First-principles data

When aluminum at the yttrium position paired with aluminum at the yttrium position in cubic yttrium(III) oxide (C1 geometry, q = 0) is calculated with RPBE at r²SCAN's lattice (remark: the structure may be metastable in r2SCAN), the average distance to 4 neighbouring O atoms from the defect Al whose closest O is nearer is 1.865 Å and the mean Al–O distance over 2 neighbors of the defect Al with the longer nearest-O distance is 1.872 Å.